| Formula | Symmetry | Case | Theory | Remark | Result |
|---|---|---|---|---|---|
| Ge2P2S6 | R-3 | - | DFT-HSE06 | - | computed least direct gap 2.43 eV |
| Ba2P2S6 | P-1 | - | r²SCAN+rVV10 | - | net magnetic moment 0.00 μB per atom |
| Ta8Sc8KC12Br8 | P-3m1 | - | DFT-r2SCAN | - | volume 17.0 Å³ per atom |
| Mo7Nb(100) surface | P4/mmm | - | DFT-r2SCAN | on the NbMo3 side of (100), O next to Mo and Nb, H to Mo | barrier to splitting adsorbed H2O in r2SCAN 0.44 eV; transition-state energy for splitting H2O in r2SCAN -0.39 eV |
| Na2Si25C24H15I | P1 | - | DFT-r2SCAN | - | volume 12.3 Å³ per atom |
| InMg6LiS8 | Fm-3m | - | DFT-r2SCAN | - | net magnetic moment 0.00 μB per atom |
| Sn3Ga2Ca3O12 | I41/acd | - | DFT-HSE06 | - | computed band gap 3.94 eV |
| CsScS2 | R-3m | - | r²SCAN+rVV10 | - | net magnetic moment 0.00 μB per atom |
| Ba2Zr2Al7As | P-3m1 | - | DFT-PBEsol | - | density 4.17 g/cm³; energy above competing phases 165 meV/atom; states at Fermi level 0.35 per eV per atom |
| Ti2AlSi3 | Amm2 | (001) surface | DFT-r2SCAN | - | surface energy 1.64 J/m² |
| Gd2HfO5 | Pnma | - | DFT-r2SCAN | the magnetic order is undecided | net magnetic moment 0.00 μB per atom |
| W11Y8O46 | P2 | - | r²SCAN+U | - | volume 14.2 Å³ per atom |
| Ta16Ba8O31 | I4/mmm | - | DFT-r2SCAN | - | shear modulus 107 GPa; Young's modulus 270 GPa |
| Mn5FeCo6 | Cmmm | (131) surface | DFT-r2SCAN | - | surface energy 2.42 J/m² |
| inverse perovskite SnNd3N | - | - | DFT-r2SCAN | - | formation energy -1.11 eV per atom |
| Ir2Ta(013) surface | Pnma | - | DFT-r2SCAN | - | work function 5.08 eV |
| SnRh3Ge2(11-21) surface | P6/mmm | - | DFT (LDA) | - | work function 4.85 eV |
| TaNd2LaO7 | Cmcm | - | DFT-HSE06 | 4f levels left out | computed least direct gap 5.17 eV |
| AlSi3C3N | P3m1 | boron substituting for carbon (B_C) | r²SCAN, against HSE06's band edges | - | dopant acceptor level above the valence-band top 0.84 eV; defect's deepest level, from the nearer band edge 0.84 eV |
| ErBO3 | R-3c | - | DFT-r2SCAN | - | density 6.54 g/cm³; energy above competing phases 23 meV/atom |
| SnGa7Mg15CuAg8S32(011) surface | P1 | - | DFT-r2SCAN | - | surface energy 0.58 J/m² |
| TiV2MoO10 | Pc | - | G0W0 with the Bethe-Salpeter equation (from r²SCAN) | - | energy of the lowest direct exciton by G0W0 and the Bethe-Salpeter equation 3.09 eV; computed binding energy of the exciton that the optical gap counts 0.60 eV |
| Mg3CdSe4 | I-42m | Li on Mg's site | the study of a defect (r²SCAN+rVV10, against HSE06's band edges, with one trapped carrier's self-interaction removed) | - | defect's formation energy in mid-gap, under the growth that favours it 0.37 eV |
| Pd17Y2Sr5 | Cmm2 | neutral palladium vacancy (V_Pd) | DFT-r2SCAN | - | change of the net moment by a vacancy 0.00 μB |
| Ta7Zr10C16O2 | P-3m1 | - | DFT-r2SCAN | - | formation energy -1.12 eV per atom |
| NiCo3Mn2(100) surface | Cmmm | - | DFT-r2SCAN | - | surface energy 2.27 J/m² |
| VBO4 | I41/amd | - | DFT-r2SCAN | - | shear modulus 180 GPa; Young's modulus 445 GPa |
| Ga5Co4Fe | P4/mmm | - | DFT-r2SCAN | - | volume 11.9 Å³ per atom |
| Pd5In2Al | Pbam | - | DFT-r2SCAN | - | net magnetic moment 0.00 μB per atom |
| Mg25Cs2H52 | P1 | - | r²SCAN+rVV10 | - | bulk modulus 37 GPa |
| Ag4ScSn3Te8 | R-3m | (01-117) surface | BEEF-vdW, on RPBE's structures | - | adsorption energy of H by BEEF-vdW -0.16 eV; adsorption energy of CO by BEEF-vdW -0.57 eV; adsorption energy of H less that of CO by BEEF-vdW 0.41 eV |
| Cd2Ca3As2Se2 | Pnnm | - | DFT-r2SCAN | - | density 4.60 g/cm³; energy above competing phases 172 meV/atom; cohesive energy 3.41 eV/atom |